First-principles data

formula, case, functional, remark, reaction barrier from the adsorbed state [eV], saddle-point energy relative to the isolated reactants [eV]
clean TiN(100) surface, "reaction C8H18O3P* + H2 → OctPO3H2 + H* at a full inhibitor layer of octylphosphonic acid (bound by OctPO3H2 → PC8H18O3* + ½ H2; 5.0 per nm²), lateral cell area: 1.78 nm²", rev-vdW-DF2//r²SCAN+rVV10, r2SCAN+rVV10 missed its lab check on layers' densities and losses; the saddle may be that of another motion, 1.61, 1.54